DFT results

crystal; space group; functional; result
FeMnO₃; P1̄, triclinic; r²SCAN+U; computed direct gap Eg^dir 1.00 eV
silicon diphosphate (SiP₂O₇); R3̄, rhombohedral; HSE06 hybrid DFT; computed direct gap Eg^dir 8.71 eV
Ni2SnRuO6; R3; r²SCAN+U+rVV10; computed direct gap Eg^dir 0.63 eV
Y₂BaS₄; P4̄m2, tetragonal; HSE06 hybrid DFT; computed direct gap Eg^dir 1.47 eV
KLaRe2O6; Cmmm; HSE06 hybrid DFT; "computed direct gap Eg^dir 2.64 eV; mass density 8.60 g/cm3; ΔE vs. competing phases 101 meV/atom"
VMgBaF₆; C2, monoclinic; r²SCAN+U; computed direct gap Eg^dir 2.66 eV
Ga2GeTe4; P1; r²SCAN+rVV10; computed direct gap Eg^dir 1.00 eV
CoNiO₃; R3, rhombohedral; r²SCAN+U; computed direct gap Eg^dir 0.25 eV